Calculated properties

Sn2CGe (space group P63mc); GGA-PBEsol; DOS within ~0.2 eV of E<sub>F</sub>: 0.223 states/eV per atom
orthorhombic NaHZnSiO<sub>4</sub> (space group P2<sub>1</sub>2<sub>1</sub>2<sub>1</sub>), +2.25% biaxial strain in the (100) plane; PET-OMAD-S (machine-learned potential); E<sub>strained</sub> − E<sub>unstrained</sub>: 5.105 meV/atom; mean in-plane stress σ<sub>∥</sub> (positive = tensile): 3.053 GPa
tetragonal NbTaN<sub>2</sub> (space group I4<sub>1</sub>/amd); GGA-PBEsol; calculated VBM–CBM gap: 0.00 eV
tetragonal SnTi<sub>2</sub>Sr<sub>3</sub>O<sub>9</sub> (space group P4/mmm), -1.6% uniaxial strain along [001]; GGA-PBEsol; lattice constant a: 3.974 Å; unit-cell parameter c: 11.65 Å; density ρ: 5.608 g cm⁻³; average nearest-neighbor distance ⟨d<sub>NN</sub>⟩: 2.107 Å; minimum first-shell coordination distance d<sub>min</sub> of O: 1.892 Å; distance from oxygen to the furthest atom in its first coordination sphere: 2.030 Å
rhombohedral NiPtFe<sub>2</sub> (space group R-3m); GGA-PBEsol; net magnetic moment μ: 1.59 μB per atom
trigonal PbSi<sub>5</sub>C<sub>5</sub>Sn (space group P3m1); MACE-MPA-0 (machine-learned potential); frequency of the lowest Γ-point optical mode (negative values denote imaginary frequencies): 23.40 cm^-1
orthorhombic Ta<sub>2</sub>NbTiSi<sub>8</sub> (space group C222); GGA-PBE; lattice constant a: 4.807 Å; lattice constant b: 8.397 Å; unit-cell parameter c: 17.35 Å; density ρ: 6.898 g cm⁻³; average nearest-neighbor distance ⟨d<sub>NN</sub>⟩: 2.551 Å; minimum first-shell coordination distance d<sub>min</sub> of Ti: 2.575 Å
tetragonal Al<sub>2</sub>BiLuO<sub>6</sub> (space group P4/mmm), at 2.5 GPa; MACE-MPA-0 (machine-learned potential); volume: 10.3 A^3/atom